First-principles data

When a short-circuited asymmetric capacitor of tetragonal BaTiO3 (001) (P4mm) on SrRuO3(001) with SrO termination, topped by Al(001) (film 17 cation planes thick, TiO2-terminated, cubic perovskite SrRuO3 and fcc Al both strained to fit the film, abrupt interfaces and a single domain, polarized downward, planes counted in the direction of P) is calculated with r²SCAN+rVV10 (remark: not checked against measurements; an electrode reconstructed), the electronic density of states D(EF) in cation layer 13 is 0.011 per eV per cation, the electronic density of states D(EF) in cation layer 14 is 0.00012 per eV per cation, the electronic density of states D(EF) in cation layer 15 is 0.0069 per eV per cation, the electronic density of states D(EF) in cation layer 16 is 0.0014 per eV per cation and the electronic density of states D(EF) in cation layer 17 is 0.076 per eV per cation.

When a bilayer of GaSe-type GaInSe2 (Se-In-Ga-Se from the bottom) on ZrSe2 in AbC CbbC stacking (anion positions in capital letters, lowest plane first, strained to remove the lattice mismatch) is calculated with HSE06-D3(BJ) on r²SCAN+rVV10 geometries (remark: not checked against measurements; sensitive to the layer spacing, which this method didn't relax), the energy relative to AbC AccA stacking is 122.95 meV per unit cell.

When a Si atom (bonded to 2 H and 2 N, and to 4 Mo of the surface) of intact adsorbed SiH2(NHtBu)2 on Mo(110) (clean surface) (adsorbate coverage of 0.65 per nm²) is calculated with RPBE ΔSCF on r²SCAN+rVV10 geometries (remark: its lab check passed, but had no case like this; at best metastable, as a reacted form is lower), the Si 2p3/2 binding energy (referenced to the Fermi level, calibrated to one measured line) is 100.80 eV.

When interstitial H in amorphous In-W-Zn oxide (In:W:Zn = 3:1:2) (charge +1, as a hydroxyl whose O is bonded to W at 2.10 Å, In at 2.25 Å, In at 2.57 Å, with the next O 1.59 Å from H) is calculated with r²SCAN (remark: a learned potential made the glass; this method's wavenumbers just missed their lab check), the harmonic wavenumber of the O–H stretching mode is 2934 cm^-1, the d(O–H) is 1.004 Å and the q_Bader(H) is 0.64 e.

When a Ga atom (bonded to 4 O at 1.82 to 1.96 Å) in amorphous multicomponent oxide with In, Ga and Zn cations in a mole ratio of 4:1:1 (melt-quench model no. 7, without defects) is calculated with r²SCAN (remark: such values missed their lab check; a learned potential made the glass; the sign means little, as η is near 1), the C_Q (e²qQ/h) of ⁷¹Ga is -19.8 MHz and the quadrupolar asymmetry parameter ηQ is 0.97.

When the band of the C-C stretch of CH3 bonded to C (mixed with the C-C stretch of C bonded to three C and Ru; the lower in wavenumber of 2 such; one mode per cell) at the reacting site after the step Ru(dmbd)(CO)3 → Ru(dmbd)(CO)2* + CO* (dmbd = 2,3-dimethylbutadiene) on W(110) (clean) (simulation cell of 1.1 nm²) is calculated with rev-vdW-DF2 (remark: the product may have lower forms), the mean bond length ⟨r⟩ of the stretching bonds is 1.503 Å.

We ran r²SCAN on a Ga atom (bonded to 4 O; 3.06 Å from the defect) at an O vacancy with one H 3.6 Å away (charge -1; as H on metal; the missing O was bonded to 2 Ga and 1 Zn; the metals nearest to the vacant site are Ga at 1.5 Å, Ga at 1.6 Å, Zn at 2.1 Å, Ga at 3.2 Å and Ga at 3.2 Å) in amorphous Ga-Zn oxide (Ga:Zn = 2:1) (remark: such values missed their lab check; a learned potential made the glass; metals trap two of the electrons; includes a lasting rearrangement of the glass) and found that its C_Q (e²qQ/h) of ⁷¹Ga is 13.9 MHz and its quadrupolar asymmetry parameter ηQ is 0.60.

When the decomposition of surface-bound SiCl3F to surface-bound SiCl3 and F on Si-terminated ZrSi2(021) (c < a < b) is calculated with r²SCAN+rVV10//rev-vdW-DF2 (remark: the same calculation in rev-vdW-DF2 missed its lab check; a lower path, on which other bonds change too, may exist; DFT didn't follow the whole path), the activation energy from the adsorbed reactant is 0.80 eV and the apparent activation barrier, referenced to the gas-phase reactant is 0.43 eV.

When the gas-phase dissociative electron attachment e⁻ + V(SMe)4 → V(SMe)3⁻ (rearranged) + SMe is calculated with B2GP-PLYP-D3(BJ)//ωB97X-D3(BJ) (remark: not checked against measurements), the thermodynamic threshold (T = 0 K) is 1.45 eV.

When gaseous CoCp(thf) (name: (cyclopentadienyl)(tetrahydrofuran)cobalt) is calculated with binary-encounter-Bethe (BEB) theory on Hartree-Fock orbitals with an ωB97M-V threshold (remark: not checked against measurements), the σ_max (total electron-impact ionization) is 26.0 Å² and the electron energy at which the ionization cross section peaks is 82 eV.

We ran HSE06 on r²SCAN geometries on a Zn atom (neighbours O at 1.92, 1.95 and 2.02 Å; H at 1.80 and 1.89 Å; nearest metal Ga at 3.11 Å; 1.79 Å from the defect) at an O vacancy holding two H (charge 0; as two H on metals; the missing O was bonded to 1 In, 1 Ga and 1 Zn; nearest metals Zn at 1.8 Å, Ga at 2.1 Å, In at 2.6 Å, Ga at 3.1 Å and Ga at 3.2 Å) in amorphous multicomponent oxide with In, Ga and Zn cations in a mole ratio of 1:2:1 (remark: such values missed their lab check; a learned potential made the glass) and found that its ⁶⁷Zn quadrupolar coupling constant C_Q is 11.0 MHz and its quadrupolar asymmetry parameter ηQ is 0.51.

We ran r²SCAN on an O atom (bonded to 1 Ga and 2 Zn; 3.53 Å from the defect) at an O vacancy holding one H (charge -1; as H on metal; the missing O was bonded to 1 Ga and 3 Zn; nearest metals Zn at 1.9 Å, Zn at 2.0 Å, Ga at 2.1 Å, Zn at 2.7 Å and Ga at 2.8 Å) in amorphous multicomponent oxide with In, Ga and Zn cations in a mole ratio of 1:3:6 (remark: not checked against measurements; a learned potential made the glass; metals trap two of the electrons, and in HSE06 such forms are almost never as stable as charge +1; without the cell's charged background, about 0.2 eV higher per unit of positive charge; with the core hole its sign may differ) and found that its ΔEB(O 1s, initial state) with respect to the pristine-film O average is -0.07 eV and its initial-state ΔBE(O 1s) vs. the same atom without the defect is -0.27 eV.